formula  space group  system  theory  remark  result
the reaction Al(CH3CH(CH2)CH3)(Me-amd)* → Al(Me-amd)* + CH3CH(CH2)CH3* on Al/Ir-terminated IrAl(110)  -  Me-amd: N,N'-dimethylacetamidinate  rev-vdW-DF2  this method missed its lab check  Ea from the adsorbed reactant 0.95 eV
amorphous Al2O3 with 7.2 OH per nm²  -  reaction Mo(MeCp)(CO)2(NO) → Mo(MeCp)(CO)(NO)* + CO (Mo(MeCp)(CO)2(NO) = dicarbonyl(methylcyclopentadienyl)(nitrosyl)molybdenum) at a full inhibitor layer of bis(dimethylamino)dimethylsilane (bound by SiMe2(NMe2)2 + H* → SiC4H12N* + C2H7N; 1.8 per nm²), less one molecule per cell,, 1.11 nm² cell, gas at 10 Pa  transition-state theory on HSE06-D3(BJ)//r2SCAN+rVV10  not checked against measurements; an unconfirmed saddle; one patch of a glass that a learned potential made; the slab has a lower form; with estimated vibrations  Ea(from adsorbed state, 250 °C) in the Arrhenius rate law 1.43 eV; base-10 logarithm of the unimolecular rate constant from the adsorbed state in s⁻¹ at 250 °C -0.7; log10 of the backward rate constant (s⁻¹) at 250 °C 4.3; log10 γ (γ = reaction probability per collision) at 250 °C -9.8
cubic W  Im-3m  tensile axis ∥ [110], all other σij = 0  r²SCAN  not checked against measurements; approximate; only a few wavevectors were tested  critical true stress σc (elastic instability occurs first) 51.0 GPa; nominal tensile strain at the onset of instability 20.7 %
freestanding HfO2 membrane with (001) faces and 6 cation layers, derived from the polar oIII polymorph (Pca2_1)  -  polar direction c, strained +1.5% along both in-plane directions, compensating ions added per 27 Å² cell: 1 OH⁻ on the positive side, 1 H⁺ on the negative side  HSE06 on r2SCAN+rVV10 geometries  not checked against measurements; sensitive to the arrangement of H; the k-mesh can miss a band edge  E_vac − E_CBM(bulk) at the positive polar face 1.54 eV; electron affinity χ of the negatively poled surface, referenced to the bulk conduction band minimum 1.18 eV
NiAl(110) (clean surface)  -  surface Ni atom (bonded to 6 Al and 4 Ni, and to Mo of the adsorbate; 0.3 Å below the adsorbate-free surface's top heavy atom) beside intact adsorbed MoO2Cl2, coverage 1.08 × 10¹⁴ cm⁻²  r2SCAN ΔSCF on r2SCAN+rVV10 geometries  its lab check passed, but had no case like this  EB(Ni 2p3/2) (EF = 0, calibrated to one experimental line) 853.46 eV; Ni 2p3/2 binding energy shift relative to the substrate peak 0.59 eV; ΔBE_initial(Ni 2p3/2) vs. substrate peak 0.68 eV; final-state (screening) contribution to the Ni 2p3/2 binding energy shift from the substrate line -0.09 eV
outward diffusion of H at the Ru/Si-terminated CsCl-type RuSi(110) surface  -  1.4 H/nm², most stable site at 2.15–4.3 Å depth → most stable site at depth ≤ 2.15 Å  RPBE on rescaled rev-vdW-DF2 geometries  not checked against measurements  energy barrier for the entire pathway, neglecting zero-point vibrational energy 0.17 eV
subsurface C interstitial at the Al-terminated θ-CuAl2(001) surface  -  C areal density 1.4 nm⁻², energetically preferred site between 2.15 and 4.3 Å deep  rev-vdW-DF2  -  greatest distance moved by a host atom 0.47 angstrom; host-lattice distortion energy E_dist 0.57 eV
free pair of neutral boron and carbon atoms  -  lowest state found, referenced to the free atoms  scalar-relativistic PBE0  not checked against measurements  pair interaction energy at an interatomic distance of 0.05 Å 6368.0 eV; pair interaction energy at an interatomic distance of 0.07 Å 4098.8 eV; pair interaction energy at an interatomic distance of 0.1 Å 2491.0 eV; pair interaction energy at an interatomic distance of 0.125 Å 1783.0 eV; pair interaction energy at an interatomic distance of 0.15 Å 1330.2 eV; pair interaction energy at an interatomic distance of 0.2 Å 795.1 eV
uncovered AlN (10-10) crystal face  -  etch step Br2(g) → Br (on 1 Al and 1 N) + Br (on 1 Al) (Br2 breaking its Br-Br bond), periodic slab with a lateral area of 0.93 nm²  r2SCAN+rVV10  charges from the smooth valence density  QTAIM charge of the reacting Al atom in the transition state 2.38 e; QTAIM charge of the reacting N atom in the transition state -1.94 e
Ru(10-15) with adsorbed CHCC  -  -  r2SCAN+rVV10//rev-vdW-DF2  the same calculation in rev-vdW-DF2 missed its lab check  formation energy relative to CH4(g) and H2(g) 3.22 eV
MoOI2(ads) → MoI2(ads) + O(ads) on Si-terminated Mo3Si(110)  -  -  harmonic transition-state theory on rev-vdW-DF2  this method missed its lab check on barriers; the saddle has no imaginary mode on a rigid slab  log10 of the forward rate constant in s⁻¹ at 200 °C 3.3; log10 of the forward rate constant in s⁻¹ at 300 °C 5.0; log10 of the forward rate constant in s⁻¹ at 400 °C 6.1; log10(k_rev/s⁻¹) at 300 °C, per site at unit coverages 7.2
zincblende Si0.5Ge0.5  -  B interstitial, atomically ordered alloy, net magnetization 1 μB/cell (q = 0), 0 μB/cell (q = -1), metastable structure at q = 0  DD-r2SCAN  one charge is never the lowest (negative U)  (1-/0) CTL above the VBM 0.48 eV; (1-/0) CTL below the CBM 0.62 eV
Si  -  pair made of a Li interstitial and an O interstitial, Cs-symmetric defect, net charge +1  PBEsol at r2SCAN's lattice  -  ⟨d(O–Si)⟩ (defect O, 2 neighbors, 64-site cell, 1 k-point) 1.657 angstrom; Li–O bond length at the defect (64-site supercell, single k-point) 1.851 angstrom
cubic GaAs  F-43m  (111) CTB, rotational twin  HSE06 on r2SCAN geometries  not checked against measurements  fault energy per unit area 21.4 mJ/m²
SiCl4 on α-quartz SiO2(0001) with 9.7 F per nm²  -  associative (non-dissociative) adsorption at 0.70 nm⁻²  RPBE-D3//r2SCAN+rVV10  not checked against measurements  E_slab+ads − E_slab − E_ads,free -0.25 eV
(0001)-oriented fluorinated wurtzite ZnO with 5.6 × 10¹⁴ bridging F/cm², after replacement of 3.7 × 10¹⁴ O/cm² with 2 F per O atom  -  reaction O(surface) + F2(g) → 2 F(surface) + 1/2 O2(g), lateral cell area of 1.08 nm²  r2SCAN+rVV10  not checked against measurements; the polar slab has an unscreened field  coverage-averaged reaction energy, 0 → this coverage -4.93 eV
SiF2CH3/NiSi(111) with mixed Ni/Si termination  -  -  RPBE//rev-vdW-DF2  the same calculation in rev-vdW-DF2 missed its lab check  formation energy w.r.t. CH4(g) + SiH4(g) + HF(g) + H2(g) -2.43 eV
gaseous CHFI  -  name: fluoroiodomethyl radical  ωB97M-V//ωB97X-D3(BJ)  not checked against measurements  vertical ionisation energy (VIE) 8.63 eV; vertical electron affinity EA_v 0.44 eV; adiabatic EA 1.59 eV; vertical detachment energy (VDE) of the anion 2.72 eV
Si vacancy near the interface of nitrided SiO2 on 4H-SiC(11-20)  -  4H-SiC side, 2.2 Å from interface no. 1  TASK  one site in one model; the defect moves or rebonds away from this site; includes a wider rearrangement of the stack; the same calculation in HSE06 missed its lab check  +2/+1 trap level above the valence band edge of 4H-SiC 0.60 eV; +1/0 trap level above the valence band edge of 4H-SiC 1.40 eV; 0/-2 trap level above the valence band edge of 4H-SiC 1.73 eV
the gas-phase ligand exchange Nb((CH3)3CN)(N(CH3)2)3 + SiH2Cl2 → Nb((CH3)3CN)(N(CH3)2)2Cl + SiH2ClN(CH3)2  -  -  PW6B95-D3(BJ)//ωB97X-D3(BJ)  not checked against measurements  heat of reaction ΔH at 298 K -78.2 kJ/mol
interfacial B in the Ir(111)/N-TiN(111) coincidence interface (N-terminated TiN)  -  most favorable segregation site, 1 solute per 1.02 nm², supercell with 16:13 surface cells, rotation angle 13.9°, in-plane strains in TiN of 0.8% and 0.8%  r²SCAN  an idealized interface, with no sites tried inside the TiN  nearest N neighbor distance of the B solute 1.37 angstrom; Q_Bader(B solute) 1.34 e; Voronoi volume of the B solute 16.3 Å^3
an adatom of O on free-standing monolayer SnS (puckered)  -  -  rev-vdW-DF2  one charge is never the lowest in HSE06 (negative U); such values missed their lab check  (0/1+) CTL above the VBM -0.16 eV; (0/1+) CTL below the CBM 1.66 eV; (+1/0) charge transition level relative to the vacuum level -4.95 eV; (1-/0) CTL above the VBM 1.23 eV; (1-/0) CTL below the CBM 0.27 eV; (0/-1) charge transition level relative to the vacuum level -3.56 eV
low-density a-InGaZnO4 model with ρ = 5.24 g·cm⁻³  -  In atom (with a share of the trapped electrons; neighbours O at 2.06 and 2.15 Å; H at 1.89 Å; nearest metal In at 2.76 Å; 1.55 Å from the defect) at an O vacancy holding one H (charge -1; as H on metal; the missing O was bonded to 2 In and 2 Zn; nearest metals In at 1.5 Å, In at 2.1 Å, Zn at 2.5 Å, Zn at 2.6 Å and Ga at 3.9 Å)  r²SCAN  a learned potential made the glass; metals trap two of the electrons, and in HSE06 such forms are almost never as stable as charge +1  change in atomic-sphere s occupancy Δns (same atom, with the defect minus without) 0.13
beta-Si3N4  P63/m  O on N's site next to interstitial O, charge -1, on the N site with 3 Si at 1.73 Å  r²SCAN  -  QTAIM charge of a single Si atom 0.7 Å away from the defect centre 3.10 e; QTAIM charge of a single N atom 1.6 Å away from the defect centre -2.31 e; N Bader charge (mean of 2 atoms, 1.7 Å from defect centre) -2.31 e; QTAIM charge of a single Si atom 2.9 Å away from the defect centre 3.08 e; QTAIM charge of a single N atom 3.1 Å away from the defect centre -2.30 e; Si Bader charge (mean of 2 atoms, 3.5 Å from defect centre) 3.12 e
gas-phase reaction InMe2(vinyl) → InHMe2 + C2H2  -  -  ωB97M-V//PBE0-D3(BJ)  not checked against measurements  enthalpy of activation at 298 K (one step) 213.9 kJ/mol; one-step free-energy barrier, ΔG‡, at T = 298 K and p = 1 bar 218 kJ/mol; one-step free-energy barrier, ΔG‡, at T = 500 K and p = 1 bar 218 kJ/mol; one-step free-energy barrier, ΔG‡, at T = 700 K and p = 1 bar 218 kJ/mol
rutile GeO2  P42/mnm  As on O's site  HSE06  an unsure finite-size correction; the host's gap may be too narrow; not checked against measurements  (3+/5+) CTL above the VBM 1.93 eV; (3+/5+) CTL below the CBM 1.88 eV
a regular As-As bond with added F near the interface of Al2O3 on As-terminated In0.5Ga0.5As(001)  -  1.2 Å into the In0.5Ga0.5As from interface 1, the upper As-terminated (001) face of In0.5Ga0.5As against Al2O3  TASK  one site in one model; shallow levels aren't counted; the passivant doesn't stay bonded at the defect; includes a wider rearrangement of the stack  equilibrium defect charge state across the full band gap of In0.5Ga0.5As -1 e
Co(CO)3(NO) adsorbed on Si-terminated CoSi2(111) precovered with 2.7 Co per nm²  -  simulation cell of 1.12 nm² in the surface plane  optB88-vdW//rev-vdW-DF2  the same calculation in rev-vdW-DF2 missed its lab check on clean surfaces; an adsorbed state may be short-lived; it may split as it lands  chemisorption or physisorption energy (negative if bound) -1.97 eV
t-phase ZrO2 (P42/nmc) with 6.25 cation % Al filled layer by layer into adjacent cation planes stacked along [010] of the polar phase and compensating vacancies at 1.56% of the O positions  -  Zr30Al2O63 supercell, zero stress  r²SCAN  the same calculation in r2SCAN+rVV10 missed its lab check  direction-averaged clamped-strain static permittivity 38.1; lowest eigenvalue of the clamped static dielectric tensor 23.7; intermediate principal value of the clamped static dielectric tensor 44.3; greatest principal value of the static relative permittivity tensor at zero strain change 46.2
gas-phase reaction [PbBr2]2 → 2 PbBr2  -  -  a collision-limit estimate on ωB97M-V//PBE0-D3(BJ)  not checked against measurements  maximum possible log10 k∞ at 200 °C, k∞ in s⁻¹ 5.4; maximum possible log10 k∞ at 300 °C, k∞ in s⁻¹ 7.8; maximum possible log10 k∞ at 400 °C, k∞ in s⁻¹ 9.5
interstitial B at the coincidence interface of C54 TiSi2(001) with bcc Ta(110)  -  one solute per 1.18 nm² of interface, 6:15 commensurate surface cells, twist angle 10.7°, in-plane strains of 1.6% and 0.2% in Ta, axes chosen so that a < b < c  r²SCAN  not checked against measurements; an idealized interface, with no sites tried inside the Ta; the conductor would break within itself first  free-surface segregation energy from an interstitial site in bulk TiSi2 (negative if bound) (solute on the Ta fracture surface) -1.09 eV
non-crystalline In–Ga–Zn oxide with [In]:[Ga]:[Zn] = 5:1:6  -  H atom (neighbours In at 1.78 Å (which has 4 O); nearest O at 2.45 and 2.47 Å) at an O vacancy holding one H (charge 0; as H on metal; the missing O was bonded to 2 In and 2 Zn; nearest metals In at 2.0 Å, Zn at 2.0 Å, In at 2.2 Å, Zn at 2.7 Å and Ga at 3.6 Å)  HSE06 on r2SCAN geometries  not checked against measurements; a learned potential made the glass; this form is never the stable one in HSE06  A_iso(¹H) 60.1 MHz; ¹H HFCC (smallest-magnitude principal component) 58.8 MHz; ¹H A-tensor principal value (middle by absolute value) 59.1 MHz; largest-magnitude principal value of the ¹H hyperfine tensor 62.5 MHz